We ran MS-PBEl on Lu3ScC2Cl4 (Pm) (remark: doubtful: it includes the strain energy of another functional's geometry) and found that its energy of mixing from Lu2CCl2 and Sc2CCl2 in the R-3m structure is 2.738 meV/atom.

We ran DFT-r2SCAN on HfTa4 (C2/m) and found that its bulk modulus is 174 GPa.

When Sr2SbBr (R-3m) is calculated with DFT-HSE06, the computed band gap is 1.6 eV.

We ran DFT-PBEsol on monoclinic silver cadmium scandium selenide (AgCdScSe<sub>3</sub>) (Cm) and found that its energy of formation is -0.8 eV per atom.